r2SCAN ΔSCF on r2SCAN+rVV10 geometries gives a C atom (in CF; bonded to F, and to Ru of the surface) of reacted CF3 (split into CF (on Ru) and 2 × F (on Al and Ru)) on bare RuAl(110) (coverage 1.00 per nm²) (remark: not checked against measurements; other products may be lower) a core-level C 1s binding-energy shift (relative to C bonded to 4 H in gaseous CH4, after adding the adsorbate-free surface's work function) of -0.18 eV, an initial-state part of the C 1s shift (relative to C bonded to 4 H in gaseous CH4, after adding the adsorbate-free surface's work function) of 5.01 eV and a final-state (screening) part of the C 1s shift (relative to C bonded to 4 H in gaseous CH4, after adding the adsorbate-free surface's work function) of -5.19 eV.
r2SCAN+rVV10 gives antipolar orthorhombic (Pbca) HfO2 with Lu on 12.5% of the cation sites and Ta on 12.5% of the cation sites (stress-free, one quasi-random Hf24Lu4Ta4O64 cell) a volume per cation site of 32.98 Å³.
HSE06 on r2SCAN geometries predicts that a Ga atom (bonded to 4 O; to 5 O without the defect; 3.04 Å from the defect) at interstitial H (charge -1; as a hydroxyl; nearest metals Zn at 2.5 Å, In at 2.7 Å, Ga at 2.7 Å, Ga at 2.9 Å and Ga at 3.0 Å) in a-In–Ga–Zn–O with cation ratio In:Ga:Zn = 2:1:2 (remark: such values missed their lab check; a learned potential made the glass; it may ionize in a larger cell; metals trap two of the electrons, and in HSE06 such forms are almost never as stable as charge +1; includes a lasting rearrangement of the glass) has a quadrupole coupling C_Q of ⁷¹Ga of 32.2 MHz.
harmonic transition-state theory on r2SCAN+rVV10//rev-vdW-DF2 predicts that the reaction AlH3(N(CH3)3)* → AlH2(N(CH3)3)* + H* on Al-terminated θ-CuAl2(001) precovered with 15.7 Al per nm² (1.46 nm² cell) (remark: the same calculation in rev-vdW-DF2 missed its lab check on clean surfaces' barriers; may be too fast, as any rise to the separated fragments isn't counted) has a log10 of the forward rate constant in s⁻¹ (200 °C) of 11.8, a log10 of the forward rate constant in s⁻¹ (300 °C) of 12.0, a log10 of the forward rate constant in s⁻¹ (400 °C) of 12.1 and a log10 of the reaction probability per collision from the gas (300 °C) of 0.0.
ωB97M-V//ωB97X-D3(BJ) gives the gas-phase dissociation Re(NMe2) → Re + NMe2 (remark: not checked against measurements) a bond dissociation energy at 0 K of 2.17 eV.
ωB97M-V//r2SCAN+rVV10 gives the etch step (*CH2)2(*O)SiF + HF(g) + HF(g) → (*CH2)(*O)SiF2 + *CH3 + HF(g) (HF breaking the Si-C back bond, with a second HF as the proton's relay; CH2 in place of two of the site's O neighbours) on α-cristobalite SiO2(101) with 4.9 Q3 silanols per nm² (1.63 nm² cell) (remark: not checked against measurements) a co-adsorption energy of both molecules before reaction (negative if bound) of -1.09 eV, a reaction energy (from the separated reactants to the separated products) of -0.97 eV, a reaction energy (from the separated reactants to the adsorbed products, before desorption) of -1.35 eV and a desorption energy of the gaseous product of 0.37 eV.
r²SCAN predicts that rock salt AlN with Sc on 16.7% of the cation sites (stress-free, one quasi-random Al40Sc8N48 cell) (remark: the same calculation in r2SCAN+rVV10 missed its lab check) has an energy relative to the wurtzite phase of 250.1 meV per formula unit.
rev-vdW-DF2//r2SCAN+rVV10 predicts that the reaction [C2H5O]* + HfI4 → I* + [C2H5O]HfI3 at a full inhibitor layer of ethanol (bound by EtOH → C2H5O* + ½ H2; 5.7 per nm²) on bare Ru(0001) surface (1.57 nm² cell) (remark: not checked against measurements) has a reaction energy (from the separated reactants to the adsorbed products) of -1.46 eV.
scalar-relativistic LDA gives a single gas-phase pair of neutral Cr and Lu atoms (lowest electronic state found, relative to the separate atoms) (remark: not checked against measurements) an interaction energy (2.2 Å apart) of -1.331 eV and an interaction energy (2.4 Å apart) of -1.578 eV.
ωB97M(2)//PBE0-D3(BJ) predicts that the gas-phase reaction Sn(OEt)4 → Sn(OH)(OEt)3 + C2H4 (remark: not checked against measurements) has an activation enthalpy at 298 K (one step) of 251.4 kJ/mol.
DD-PBE0 on HSE06 geometries gives a P-for-N substitution complexed with a N vacancy in α-GaN (charge 0, spin 1/2, about Cs symmetry, nucleus: Ga with 4 N at 1.94 to 1.95 Å, 3.2 Å from the atom with the most spin, mean of 2 alike) a quadrupole coupling eQVzz/h of ⁶⁹Ga of -2.57 MHz and a net spin on the atom (in its Voronoi cell) of 0.006 electrons.
optB88-vdW//rev-vdW-DF2 gives the reaction SiH3F* → SiH3* + F* on Si-terminated tetragonal WSi2(112) (remark: the same calculation in rev-vdW-DF2 missed its lab check) an activation barrier from the adsorbed reactant of 0.64 eV and an energy of the transition state relative to the gas-phase reactant of 0.32 eV.
TASK predicts that an O vacancy near the interface of amorphous Al2O3 on cubic bixbyite In2O3(001) (5.2 Å into the amorphous Al2O3 from interface 1) (remark: one site in one model; one charge is only metastable; the defect moves or rebonds away from this site; the same calculation in HSE06 missed its lab check) has a transition level above valence band of bixbyite In2O3 (+1/0) of 3.69 eV.
RPBE//r2SCAN+rVV10 predicts that the reaction P (adatom) + Ge (top layer) → P (top layer) + Ge (adatom) (incorporation of an adatom) on adsorbate-free Ge(001)-(2×1) (2.56 nm² cell) (remark: not checked against measurements) has an incorporation energy (negative if favourable) of -0.36 eV.
r²SCAN predicts that a Mn-for-Sc substitution in Al3Sc [Pm-3m, cubic] has a Bader charge of Mn of 0.07 e, a magnetic moment of Mn of 3.49 μB, a relaxation volume of -6.4 Å³ and a shortest Mn-Al distance of 2.83 Å.
r2SCAN+rVV10//rev-vdW-DF2 predicts that Rh(C2H4)2* dissociation into Rh(C2H4)* and C2H4* on Rh(211) (remark: the same calculation in rev-vdW-DF2 missed its lab check; a pose with a barely broken bond is lower; the barrier may be too low, as DFT didn't follow the whole path; an earlier saddle may be higher; the slab's lower magnetic state isn't used) has an activation barrier from the adsorbed reactant of 0.39 eV.
GGA-PBEsol gives P42/nmc tetragonal Hf0.5Zr0.5O2 containing 3.12% carbon on the metal sites (stress-free, one quasi-random Zr16Hf15CO64 cell) (remark: not checked against measurements; the tetragonal cell is distorted, and is tetragonal only on average) a mean optical permittivity of 5.25.
r2SCAN ΔSCF on r2SCAN+rVV10 geometries predicts that an O atom (in CHO; bonded to C, and to Si of the surface) of reacted HCOOH (split into OH (on Si) and CHO (on Co and Si)) on adsorbate-free CoSi2(111) cut to expose an intact Si-Co-Si sandwich layer (coverage 0.91 per nm²) (remark: its lab check passed, but had no case like this; other products may be lower) has a core-level O 1s binding energy (from the Fermi level, calibrated to one measured line) of 531.72 eV.
PBE0-D3(BJ) gives the gas-phase reaction GaH2(OMe) → GaH + MeOH a magnitude of the transition state's imaginary frequency of 1425 cm-1, a Ga-H distance in the transition state (breaking bond) of 1.635 Å, a Ga-O distance in the transition state (breaking bond) of 1.983 Å and a O-H distance in the transition state (forming bond) of 1.403 Å.
ωB97X-D3(BJ) predicts that an intermediate formed when N2H4 oxidatively adds to MoCl4 in the gas phase to afford Mo(NH2)2Cl4 (triplet, with both the old and the new bonds) has an entropy at 298 K and 1 bar relative to the separated reactants of -174.3 J/(mol K), a total Hirshfeld charge on the first reactant's atoms of -0.49 e and a net spin population on the first reactant's atoms of 1.97.
r²SCAN predicts that Al vacancy in Al2Ti [Cmmm] (site of multiplicity 2 and symmetry mmm, lowest such form found, with the a axis shorter than b) has a relaxation volume (96-site supercell) of -3.3 Å³.
r2SCAN+rVV10 with PBEsol's Born charges and ε∞ predicts that anatase TiO2 with 7 Ge for Ti in 8 formula units (one quasi-random cell, stress-free, space group P-42m, the ideal anatase cell's axes a ≤ b, single domain at 0 K and fixed strain) (remark: this method missed its lab check) has a mean static permittivity of 12.2, a static permittivity along a of 13.6, a static permittivity along b of 13.6 and a static permittivity along c of 9.29.
a collision-limit estimate on r2SCAN-D4//PBE0-D3(BJ) predicts that the gas-phase reaction SbCl2(OH) → SbCl2 + OH (remark: not checked against measurements) has a log10 of an upper bound on the high-pressure rate constant in s⁻¹ (200 °C) of -20.6, a log10 of an upper bound on the high-pressure rate constant in s⁻¹ (300 °C) of -14.0 and a log10 of an upper bound on the high-pressure rate constant in s⁻¹ (400 °C) of -9.3.
ωB97M-V//ωB97X-D3(BJ) gives gaseous GaMe3(OMe2) (name: (dimethyl ether)trimethylgallium) (remark: not checked against measurements; the ion is at best metastable) an anion vertical detachment energy (the anion is in loosely held pieces) of 0.70 eV.